MoOBr3Cl (P1)
functional: TM
remark: doubtful: it includes the strain energy of another functional's geometry
MoOBr4–MoOCl4 mixing energy (I4 endmembers as reference): 1.654 meV per atom